Computed values

According to ωB97M-V//PBE0-D3(BJ) in PySCF, the gas-phase reaction Si(OMe)4 → Si(OMe)3 + OMe (remark: not checked against measurements) has a bond dissociation enthalpy at 298 K of 520.7 kJ/mol.
According to LAK + defect scattering theory, a fluorine atom occupying an iridium lattice site in IrAl in Pm-3m, no. 221 (remark: not checked against measurements; may not be converged with the cell's size; spin-orbit coupling would change it) has a residual resistivity in the dilute limit of 30.1 μΩ cm per at.%.
At the HSE06-D3(BJ)//r²SCAN+rVV10 with a CCSD(T) cluster correction level, the etch step (*Si)3Si• + CH3Cl(g) → (*Si)3SiCl + CH3(g) (the dangling bond taking Cl from CH3Cl) on Si(111), with one H on each top Si atom (1.15 nm² cell) (remark: this method missed its lab check on barriers; semilocal DFT tends to lower or remove radicals' barriers) shows an activation barrier (from the adsorbed state) of 0.55 eV, a transition-state energy (relative to the separated reactants) of 0.33 eV, a reverse barrier (from the adsorbed products) of 0.96 eV and an overall barrier (largest rise from any state to a later one, desorption included) of 0.55 eV.
At the r²SCAN+rVV10 level, the reaction Si-O + HF → Si-F + H-O of one molecule with one Si-O bond in glassy SiO2 of low density (attack at the Si of one SiO4 unit, 1.61 Å bond taken as typical, leaving O shared by 2 Si with a bridging angle of 146°) (remark: this method missed its lab check on reaction energies; the glass is a bond-switching model; the attacked bond doesn't fully break) shows a free energy of reaction (each gas at 1 bar, 25 °C) of 0.70 eV, a free energy of reaction (each gas at 1 bar, 400 °C) of 1.26 eV and a free energy of reaction (each gas at 1 bar, 900 °C) of 1.97 eV.
At the DFT (r2SCAN) level, wurtzite Al0.75Sc0.25N doped with 16.7% Ga on the cation sites (zero stress, one Al28Sc12Ga8N48 special quasirandom structure (SQS)) (remark: the same calculation in r2SCAN+rVV10 missed its lab check) shows an optical permittivity perpendicular to c of 4.96 and an optical permittivity along c of 5.16.
According to HSE06 on r²SCAN geometries (VASP), Sn on Ga's site at the intrinsic stacking fault on (111) in GaP in F-43m (charge +1, relative to its site in the bulk on the polar fault's lower-energy side) (remark: not checked against measurements; uncertain by about 0.005 eV from the potential step across the fault) has a site energy (0.4 Å from the fault's middle towards the cation face, in hexagonal stacking) of -0.030 eV and a site energy (2.8 Å from the fault's middle towards the anion face, in hexagonal stacking) of -0.016 eV.
At the PBE0-D3(BJ) on r²SCAN+rVV10 geometries level, the reaction Ta-O + HF → Ta-F + H-O of one molecule with one Ta-O bond in amorphous phase of Ta2O5 (lowest value found among bonds of this type) (remark: barely checked against measurements; a learned potential made the glass; probably about 0.2 eV too low, to judge by coupled cluster on molecules; the search is unsure in glasses with a metal; the molecule may have easier ways to react; the attacked bond doesn't fully break) shows a transition-state energy (relative to the free gas and the empty glass) of -0.18 eV.
At the harmonic transition-state theory on optB88-vdW//rev-vdW-DF2 level, Ta(CO)2(ads) → Ta(CO)(ads) + CO(ads) on Al3Ta(110) with Al termination (remark: the same calculation in rev-vdW-DF2 missed its lab check on barriers) shows a log10 of the forward rate constant in s⁻¹ (200 °C) of -2.4, a log10 of the forward rate constant in s⁻¹ (300 °C) of 0.2, a log10 of the forward rate constant in s⁻¹ (400 °C) of 2.1 and a log10 of the backward rate constant in s⁻¹ (300 °C, per site at unit coverages) of 10.3.
At the DFT (r2SCAN) level, an iron atom occupying a hafnium lattice site in baddeleyite-type hafnia (M_tot = 5 μ_B at q = +1, M_tot = 4 μ_B at q = 0) (remark: the spin is unsure; one charge would lose its carrier to a band; this method missed its lab check) shows a transition level above valence band (+1/0) of -0.03 eV and a transition level below conduction band (+1/0) of 4.61 eV.
According to PBE0-D3(BJ)//ωB97X-D3(BJ), the gas-phase dissociation PCl2(OiPr) → PCl2 + OiPr (remark: not checked against measurements) has a bond dissociation energy at 0 K of 3.62 eV.
According to DFT (PBEsol), Co-doped Pbcn HfO2 (9.38 cat.% Co) with compensating O vacancies on 4.69% of O sites (zero stress, one Hf29Co3O61 special quasirandom structure (SQS)) (remark: not checked against measurements) has a calculated band gap (counting any defect levels) of 0.49 eV.
At the PBE0-D3(BJ) level, gaseous Pt(acac)2 (acac: acetylacetonate) shows a Pt-O distance (centre to ligand) of 1.976 Å, an intrinsic atomic orbital charge on the central Pt of 0.84 e and a Bader charge on the central Pt of 1.01 e.
At the HSE06 on r²SCAN geometries level, an H atom (neighbours In at 1.85 Å (which has 4 O), In at 1.88 Å (4 O); nearest O at 2.57 and 2.59 Å) at an O vacancy holding two H (charge +1; as two H on metals; the missing O was bonded to 3 In and 1 Zn; nearest metals In at 2.2 Å, In at 2.2 Å, In at 2.5 Å, Zn at 2.6 Å and In at 3.3 Å) in amorphous In-Zn-O with In:Zn = 2:1 (remark: a learned potential made the glass; the structure isn't a minimum in HSE06; this form is never the stable one in HSE06) shows an isotropic ¹H hyperfine coupling of 51.9 MHz, a principal ¹H hyperfine value (smallest in size) of 48.8 MHz, a principal ¹H hyperfine value (middle in size) of 49.9 MHz and a principal ¹H hyperfine value (largest in size) of 57.1 MHz.
According to RPBE//r²SCAN+rVV10, the etch step *Al + *F → AlF(g) (the Al is an adatom, and takes F from the terrace) on NiAl(110) with 1.1 F per nm² on its terrace (0.92 nm² cell) (remark: not checked against measurements) has a desorption energy of the gaseous product of 1.87 eV.
At the HSE06//r²SCAN+rVV10 level, the removal of one surface atom as NH3(g) on initially clean AlN(10-10) after adsorption of 4.3 H atoms per nm² (0.93 nm^2 surface supercell) (remark: not checked against measurements; an upper bound) shows a removal energy (at the easiest site found, with any ligands taken from the surface) of 5.72 eV.
According to scalar-relativistic CCSD(T), a pair of neutral Ne and Ge atoms in vacuum (lowest-lying state found, measured from the free-atom dissociation limit) (remark: not checked against measurements) has an interaction energy (1.8 Å apart) of 1.655 eV, an interaction energy (2 Å apart) of 0.797 eV, an interaction energy (2.2 Å apart) of 0.376 eV, an interaction energy (2.4 Å apart) of 0.168 eV and an interaction energy (2.6 Å apart) of 0.068 eV.